{"formula": "dissociation of adsorbed SiH2Cl into SiHCl* and H* on Si-terminated Mo3Si(110)", "xc": "RPBE//rev-vdW-DF2", "activation barrier from the adsorbed reactant [eV]": 0.14}
{"formula": "the reaction MeCpH* → (MeCp)* + H* on Ir(211)", "case": "MeCpH: 1-methylcyclopentadiene", "xc": "rev-vdW-DF2", "remark": "this method missed its lab check", "activation barrier from the adsorbed reactant [eV]": 0.70, "energy of the transition state relative to the gas-phase reactant [eV]": -2.70}
{"formula": "the reaction Ru(CH2CHCHCH2)(PhEt)* → Ru(PhEt)* + CH2CHCHCH2* on Ru(10-11)", "case": "PhEt: ethylbenzene", "xc": "r2SCAN+rVV10//rev-vdW-DF2", "remark": "the same calculation in rev-vdW-DF2 missed its lab check; the barrier may be far too high, as the path may not begin at the reactant's lowest pose; the saddle is mainly another motion than the bond's breaking", "activation barrier from the adsorbed reactant [eV]": 0.59, "energy of the transition state relative to the gas-phase reactant [eV]": -5.10}
{"formula": "CH2C(CH2)NH2(a) → CH2C(CH2)NH(a) + H(a) on the Cu(111) facet", "xc": "RPBE//rev-vdW-DF2", "activation barrier from the adsorbed reactant [eV]": 1.45}
{"formula": "the reaction Al(iPr-amd)Cl2* → Al(iPr-amd)Cl* + Cl* on Al-terminated θ-CuAl2(001)", "case": "iPr-amd: N,N'-diisopropylacetamidinate", "xc": "RPBE//rev-vdW-DF2", "remark": "the reactant is unbound in this method, so this means little", "activation barrier from the adsorbed reactant [eV]": 0.22}
{"formula": "dissociation of adsorbed HCN into CN* and H* on Si-terminated TaSi2(10-12)", "xc": "rev-vdW-DF2", "remark": "this method missed its lab check; the surface itself rearranges", "activation barrier from the adsorbed reactant [eV]": 1.09, "energy of the transition state relative to the gas-phase reactant [eV]": -1.00}
{"formula": "BH2(a) → BH(a) + H(a) on the Mo(321) facet", "xc": "optB88-vdW//rev-vdW-DF2", "remark": "the same calculation in rev-vdW-DF2 missed its lab check", "activation barrier from the adsorbed reactant [eV]": 0.37}
{"formula": "splitting of surface-bound SiBrI2 into surface-bound SiI2 and one bromine adatom on the silicon/titanium-terminated (131) face of C54 TiSi2 (a-axis shortest, c-axis longest)", "xc": "RPBE//rev-vdW-DF2", "activation barrier from the adsorbed reactant [eV]": 0.14}
{"formula": "dissociation of adsorbed CH3C into CH2C* and H* on Al-terminated Al3Ta(110)", "xc": "r2SCAN+rVV10//rev-vdW-DF2", "remark": "the same calculation in rev-vdW-DF2 missed its lab check", "activation barrier from the adsorbed reactant [eV]": 1.15}
{"formula": "SiCl4* ⟶ SiCl3* + Cl* at the Ni-terminated (100) facet of δ-phase Ni2Si (lattice constants b < a < c)", "xc": "r2SCAN+rVV10//rev-vdW-DF2", "remark": "the same calculation in rev-vdW-DF2 missed its lab check; the saddle is mainly another motion than the bond's breaking", "activation barrier from the adsorbed reactant [eV]": 0.45, "energy of the transition state relative to the gas-phase reactant [eV]": -0.70}
{"formula": "the reaction HCOOH* → HCO* + OH* on Rh(111)", "xc": "RPBE//rev-vdW-DF2", "activation barrier from the adsorbed reactant [eV]": 0.79, "energy of the transition state relative to the gas-phase reactant [eV]": 0.71}
{"formula": "surface reaction cyclo[CH(SiI2)CHCHCHCH](ads) → Cp(ads) + SiI2(ads) on Si-terminated hexagonal MoSi2(10-11)", "xc": "optB88-vdW//rev-vdW-DF2", "remark": "the same calculation in rev-vdW-DF2 missed its lab check; the surface itself rearranges", "activation barrier from the adsorbed reactant [eV]": 0.82}
{"formula": "the reaction CoH(PF3)4* → CoH(PF3)3* + PF3* on Co/Si-terminated CoSi(100)", "xc": "r2SCAN+rVV10//rev-vdW-DF2", "remark": "the same calculation in rev-vdW-DF2 missed its lab check; only an estimate, as no saddle converged; the slab's lower magnetic state isn't used", "activation barrier from the adsorbed reactant [eV]": 0.42, "energy of the transition state relative to the gas-phase reactant [eV]": -0.42}
{"formula": "the reaction CH3C(CH2)OH* → CH2C(CH2)OH* + H* on Ni(111)", "xc": "optB88-vdW//rev-vdW-DF2", "remark": "the same calculation in rev-vdW-DF2 missed its lab check", "activation barrier from the adsorbed reactant [eV]": 0.78, "energy of the transition state relative to the gas-phase reactant [eV]": -0.28}
{"formula": "Al(Me-amd)(C2H5)2* dissociation into Al(Me-amd)(C2H5)* and C2H5* on Al/Co-terminated CoAl(110)", "case": "Me-amd: N,N'-dimethylacetamidinate", "xc": "RPBE//rev-vdW-DF2", "remark": "the reactant is unbound in this method, so this means little", "activation barrier from the adsorbed reactant [eV]": 0.55}
{"formula": "surface decomposition of SiCl2OH* to SiClOH* + Cl* on the Si termination of tetragonal-phase WSi2(112)", "xc": "RPBE//rev-vdW-DF2", "remark": "the saddle is mainly another motion than the bond's breaking", "activation barrier from the adsorbed reactant [eV]": 0.27}
{"formula": "reaction Al(CH3CH(CH3)O)(CH3)2* → Al(CH3CH(CH3)O)(CH3)* + CH3* on Al-terminated γ-TiAl(110)", "xc": "rev-vdW-DF2", "remark": "this method missed its lab check; the top lies below the separated reactants or products", "activation barrier from the adsorbed reactant [eV]": 0.01, "energy of the transition state relative to the gas-phase reactant [eV]": -1.89}
{"formula": "reaction SiC* → C* + Si* on Si-terminated NbSi2(10-12)", "xc": "r2SCAN+rVV10//rev-vdW-DF2", "remark": "the same calculation in rev-vdW-DF2 missed its lab check", "activation barrier from the adsorbed reactant [eV]": 1.58}
{"formula": "reaction Ta((CH3)3CN)(NH)* → Ta((CH3)3CN)N* + H* on N-terminated ε-TaN(10-11)", "xc": "optB88-vdW//rev-vdW-DF2", "remark": "the same calculation in rev-vdW-DF2 missed its lab check", "activation barrier from the adsorbed reactant [eV]": 0.99}
{"formula": "reaction Ni(acac)2* → Ni(CH3C(O)CC(CH3)O)(acac)* + H* on Al/Ni-terminated NiAl(110) precovered with 1.8 acac per nm²", "case": "1.64 nm² cell, acac: acetylacetonate", "xc": "optB88-vdW//rev-vdW-DF2", "remark": "the same calculation in rev-vdW-DF2 missed its lab check on clean surfaces' barriers", "activation barrier from the adsorbed reactant [eV]": 1.29, "energy of the transition state relative to the gas-phase reactant [eV]": -0.76}
{"formula": "the reaction Al(N(CH3)2)2F* → Al(N(CH3)2)2* + F* on Al/Ir-terminated IrAl(110)", "xc": "rev-vdW-DF2", "remark": "this method missed its lab check", "activation barrier from the adsorbed reactant [eV]": 1.10, "energy of the transition state relative to the gas-phase reactant [eV]": -1.88}
{"formula": "dissociation of adsorbed SiH2N(CH3)2 into SiHN(CH3)2* and H* on Si-terminated CoSi2(111)", "xc": "optB88-vdW//rev-vdW-DF2", "remark": "the same calculation in rev-vdW-DF2 missed its lab check", "activation barrier from the adsorbed reactant [eV]": 0.64}
{"formula": "reaction Hacac* → acac* + H* on Al/Rh-terminated RhAl(110)", "case": "Hacac: acetylacetone (enol), acac: acetylacetonate", "xc": "optB88-vdW//rev-vdW-DF2", "remark": "the same calculation in rev-vdW-DF2 missed its lab check", "activation barrier from the adsorbed reactant [eV]": 0.45, "energy of the transition state relative to the gas-phase reactant [eV]": -0.77}
{"formula": "reaction Rh(cyclo[CCHCHCHCH])(C2H4)2* → Rh(C2H4)2* + cyclo[CCHCHCHCH]* on Si-terminated MnP-type RhSi(011) (axes b < a < c)", "xc": "RPBE//rev-vdW-DF2", "remark": "the saddle has no imaginary mode on a rigid slab; the barrier may be too low, as DFT didn't follow the whole path", "activation barrier from the adsorbed reactant [eV]": 0.93}
{"formula": "the reaction SiHCl2* → SiCl2* + H* on Si-terminated Mo5Si3(110)", "xc": "optB88-vdW//rev-vdW-DF2", "remark": "the same calculation in rev-vdW-DF2 missed its lab check", "activation barrier from the adsorbed reactant [eV]": 0.72}